hybrid DFT (HSE06) run on zinc-blende SiC, complex formed by phosphorus on the silicon site and a silicon vacancy defect, 3C polytype, charge 0, spin 3/2, about Cs symmetry, nucleus: C with 1 P at 1.75 Å and 2 Si at 1.86 Å, 3.4 Å from the atom with the most spin finished: smallest-magnitude principal component of the carbon-13 HFC tensor = 33.2 MHz, ¹³C hyperfine principal value A_2 (intermediate in magnitude) = 33.5 MHz, principal ¹³C hyperfine coupling constant of largest magnitude = 68.2 MHz, core polarisation term of the ¹³C isotropic HFCC = -13.1 MHz
hybrid DFT (HSE06) run on C (Fd-3m), Pd on C's site, charge -2, spin 1, about C3v symmetry, nucleus: C with 3 C at 1.47 to 1.49 Å and 1 Pd at 1.88 Å, 1.88 Å from the atom with the most spin, mean of 3 alike finished: smallest-magnitude principal component of the carbon-13 HFC tensor = 1.37 MHz, ¹³C hyperfine principal value A_2 (intermediate in magnitude) = 2.79 MHz, principal ¹³C hyperfine coupling constant of largest magnitude = 49.1 MHz, core polarisation term of the ¹³C isotropic HFCC = -19.4 MHz